{"formula": "gas-phase dissociative electron attachment e⁻ + NbMe3 → NbMe2⁻ + CH3", "xc": "B2GP-PLYP-D3(BJ)//ωB97X-D3(BJ)", "remark": "not checked against measurements; a ground state's spin is unsure", "thermochemical threshold at 0 K [eV]": 2.23}
{"formula": "amorphous In-Ga-Zn oxide (In:Ga:Zn = 1:1:2)", "case": "In atom (bonded to 6 O; 3.56 Å from the defect) at an O vacancy holding one H (charge -1; as H on metal; the missing O was bonded to 3 In and 1 Zn; nearest metals Zn at 1.9 Å, In at 2.2 Å, In at 2.6 Å, In at 3.1 Å and Zn at 3.7 Å)", "xc": "HSE06 on r2SCAN geometries", "remark": "such values missed their lab check, which had only other elements; a learned potential made the glass; metals trap two of the electrons, and in HSE06 such forms are almost never as stable as charge +1; includes a lasting rearrangement of the glass", "¹¹⁵In NMR quadrupolar coupling parameter C_Q [MHz]": 134}
{"formula": "gas-phase protolysis Rh(CH2CHCH2)3 + HN(CH3)2 → Rh(CH2CHCH2)2(N(CH3)2) + CH3CHCH2", "xc": "transition-state theory with Eckart tunneling on PW6B95-D3(BJ)//ωB97X-D3(BJ)", "remark": "the same calculation in ωB97M-V missed its lab check on rates", "log10 rate constant (cm3 molecule-1 s-1, 100 °C, high-P limit)": -26.8, "log10 rate constant (cm3 molecule-1 s-1, 200 °C, high-P limit)": -24.5, "log10 rate constant (cm3 molecule-1 s-1, 300 °C, high-P limit)": -22.9, "log10 rate constant (cm3 molecule-1 s-1, 400 °C, high-P limit)": -21.7}
{"formula": "amorphous Al2O3 surface with an OH density of 7.2 nm⁻²", "case": "reaction acetone → C3H5O* + H* (as an enolate), 1.11 nm² surface unit cell, gas-phase pressure of 10 Pa", "xc": "transition-state theory on ωB97M-V//r2SCAN+rVV10", "remark": "r2SCAN+rVV10 missed its lab check on sticking probabilities; a lower path may exist; includes a surface proton's move; one patch of a glass that a learned potential made; other bonds change too; the slab has a lower form; with estimated vibrations", "log10(k/s⁻¹) from the adsorbed state at 250 °C": 1.6}
{"formula": "gaseous MgClI⁻", "case": "doublet, anion of: chloroiodomagnesium", "xc": "ωB97X-D3(BJ)", "ω_harm (mode 1 of 3, numbered by increasing wavenumber) [cm^-1]": 82, "ω_harm (mode 2 of 3, numbered by increasing wavenumber) [cm^-1]": 251, "ω_harm (mode 3 of 3, numbered by increasing wavenumber) [cm^-1]": 389}
{"formula": "Si-O bond breaking by H2O, with assistance from H3PO4, in the water-solvated Si(OSiH3)2F-OSiH3 cluster model of SiO2", "case": "3 extra explicit H2O, [etchant] = 1 M, associative pathway", "xc": "LC-ωPBE-D3(BJ)/SMD//B3LYP-D4", "remark": "this method missed its lab check", "free energy of the pre-reaction complex with respect to the isolated reactants at 25 °C [kJ/mol]": 28.9, "Gibbs free energy of the first transition state (Si-O bond formation) relative to the separated reactants at 25 °C [kJ/mol]": 61.4, "Gibbs energy change from the separated reactants to the first intermediate (adduct) at 25 °C [kJ/mol]": 46.7, "second-intermediate free energy referenced to the free reactants (adduct, 25 °C) [kJ/mol]": 57.9, "Gibbs energy ΔG at 25 °C of the third intermediate (an adduct) referenced to infinitely separated reactants [kJ/mol]": 59.7, "Gibbs free energy change from the separated reactants to the product complex at 25 °C [kJ/mol]": 41.1}
{"formula": "Hf(0001)/w-GaN(0001)/Hf(0001) junction in short circuit", "case": "8 cation planes thick, hcp Hf strained to fit the film, single domain", "xc": "r2SCAN+rVV10", "remark": "the same calculation in HSE06 missed its lab check; an interface reacted; in GaN, electron barriers came out too high and hole barriers too low", "conduction-band offset from the electrode Fermi level (P away from the interface) [eV]": 0.48, "electron SBH at the interface on the head side of the polarization vector [eV]": 1.74, "EF − EV at the interface that the polarisation points away from [eV]": 1.82, "hole barrier height for polarization directed toward the interface [eV]": 0.55}
{"formula": "β-trisilicon tetranitride", "case": "defect pair of a Si-site vacancy and a C-on-Si substitution, charge 0, spin 1, about C1 symmetry, nucleus: N with 1 N at 1.37 Å and 2 Si at 1.84 to 1.85 Å, 3.12 Å from the atom with the most spin", "xc": "HSE", "remark": "the ground state is unsure", "¹⁴N isotropic hyperfine coupling constant [MHz]": 18.8, "dipolar hyperfine coupling T of ¹⁴N (A∥ = A_iso + 2T) [MHz]": 12.8, "e²Qq/h (¹⁴N) [MHz]": 3.66, "η": 0.24, "Voronoi atomic spin population ρ [electrons]": 0.465, "s-projected spin magnetization within the atom's PAW sphere [electrons]": 0.018}